DFT results

Cu4Zn4AsP3 (P-43m, No. 215), -3% equibiaxial strain in (001); DFT (LDA); density of electronic states g(E) within roughly 0.4 eV on either side of the Fermi level: 0.098 states/eV per atom; avg. in-plane stress (+ = tension): -3.581 GPa